Computed values

| Crystal | Case | Functional | Remark | Result |
|---|---|---|---|---|
| 2H-WSe2 (P63/mmc) substitutionally doped with phosphorus to 3.2×10²⁰ cm⁻³ (1% of the selenium sites) | layered crystal in bulk form, neutral dopant superlattice, r2SCAN+rVV10 cell parameters of the undoped host, SOC excluded | r2SCAN on r2SCAN+rVV10 geometries | not checked against measurements | conduction valley energy at k = K + 0.25(H − K) relative to the CBM in the undoped host 0.255 eV; Δ(E_valley − E_CBM) on doping for the conduction valley at fraction 0.25 from K toward H -0.005 eV; E_VBM − E_v(K) in the undoped host 0.225 eV; doping-induced change in the depth of the K valence valley below the VBM 0.026 eV |
| 2H-WS2 (P63/mmc) substitutionally doped with selenium to 3.7×10²⁰ cm⁻³ (1% of the sulfur sites) | layered crystal in bulk form, neutral dopant superlattice, r2SCAN+rVV10 cell parameters of the undoped host, SOC excluded | TASK on r2SCAN+rVV10 geometries | not checked against measurements | conduction valley energy at k = K + 0.25(H − K) relative to the CBM in the undoped host 0.022 eV; Δ(E_valley − E_CBM) on doping for the conduction valley at fraction 0.25 from K toward H 0.010 eV |
| 2H-WSe2 (P63/mmc) with V on 4.17% of the W sites (6.7×10²⁰ cm⁻³) | bulk layered crystal, periodic array of neutral dopants, at the undoped r2SCAN+rVV10 lattice, no spin-orbit coupling | r2SCAN on r2SCAN+rVV10 geometries | not checked against measurements | conduction valley energy at k = K + 0.25(H − K) relative to the CBM in the undoped host 0.255 eV; Δ(E_valley − E_CBM) on doping for the conduction valley at fraction 0.25 from K toward H -0.031 eV; E_VBM − E_v(K) in the undoped host 0.225 eV; doping-induced change in the depth of the K valence valley below the VBM -0.043 eV |
| 2H-WS2 (P63/mmc) substitutionally doped with antimony to 7.7×10²⁰ cm⁻³ (2.08% of the sulfur sites) | layered crystal in bulk form, neutral dopant superlattice, r2SCAN+rVV10 cell parameters of the undoped host, SOC excluded | LAK on r2SCAN+rVV10 geometries | not checked against measurements | conduction valley energy at k = K + 0.25(H − K) relative to the CBM in the undoped host 0.163 eV; Δ(E_valley − E_CBM) on doping for the conduction valley at fraction 0.25 from K toward H 0.055 eV |
| 2H-WSe2 (P63/mmc) substitutionally doped with carbon to 6.7×10²⁰ cm⁻³ (2.08% of the selenium sites) | layered crystal in bulk form, neutral dopant superlattice, r2SCAN+rVV10 cell parameters of the undoped host, SOC excluded | TASK on r2SCAN+rVV10 geometries | not checked against measurements | conduction valley energy at k = K + 0.25(H − K) relative to the CBM in the undoped host 0.097 eV; Δ(E_valley − E_CBM) on doping for the conduction valley at fraction 0.25 from K toward H -0.099 eV; E_VBM − E_v(K) in the undoped host 0.222 eV |
| 2H-WSe2 (P63/mmc) substitutionally doped with bromine to 3.2×10²⁰ cm⁻³ (1% of the selenium sites) | layered crystal in bulk form, neutral dopant superlattice, r2SCAN+rVV10 cell parameters of the undoped host, SOC excluded | TASK on r2SCAN+rVV10 geometries | not checked against measurements; its carriers are neither clearly free nor bound | conduction valley energy at k = K + 0.25(H − K) relative to the CBM in the undoped host 0.186 eV; E_VBM − E_v(K) in the undoped host 0.222 eV; doping-induced change in the depth of the K valence valley below the VBM -0.006 eV |